DFT (PBE) gives W5Co3Pt2 (space group P4/mmm) a heat of formation of -0.1 eV per atom. SevenNet-0 (machine-learned potential) gives HfZr2SiO8 (space group C222) a lowest zone-centre optic mode frequency (negative when imaginary) of 86.09 cm-1. PET-OMat-S (machine-learned potential) predicts that NaNiVO4 (space group Cmcm) has a B0 of 91 GPa. SCAN predicts that NbMnPb2Si2 (space group C2/m) has a N(E) within ~0.2 eV of EF of 0.494 states/eV per atom, a spin polarization near EF of -22.49 % and a highest spin magnetic moment among all atomic sites of 3.940 Bohr magnetons. HSE06@PBE gives sodium lutetium sulfide (space group R-3m) (uniaxial strain ∥ [1-100]: +3%) a calculated lowest direct band-gap energy E_dir of 4.363 eV. PET-OMAD-S (machine-learned potential) gives LiPt2S3 (space group R-3m) (remark: without LO-TO splitting) a highest phonon wavenumber at q = 0 (without LO–TO splitting) of 349 cm-1. HSE06 hybrid DFT predicts that an isolated sheet of boron phosphide has a calculated electronic band gap of 1.3 eV. HSE06@PBE gives LiCa4GaAs4 (space group Cm) ([001] axis strained by +2.4%, remaining dimensions unchanged) a calculated lowest direct band-gap energy E_dir of 0.802 eV.